formula & space group & system & functional & result \\
\hline
Pb$_2$Sn$_2$STe$_3$ & P4mm, #99 & - & v2-sregTM & E$_{onset}$ (α = 10 μm⁻¹) 1.102 eV; reflectivity at 589 nm 60.46 %; n(589 nm) 5.188; n(193 nm) 1.119; extinction coefficient at 193 nm 1.781 \\
BaTeF$_6$ & C2, #5 & - & WC & formation energy from the elements -2.91 eV per atom \\
Si$_6$CSn$_4$Ge & P1, #1 & (010) biaxial strain, ε = -1% & DFT-r2SCAN & volume 22.2 Å^3/atom \\
SrMnHgGa2 & P4/mmm & - & WC & net spin moment 0.19 μ_B/atom \\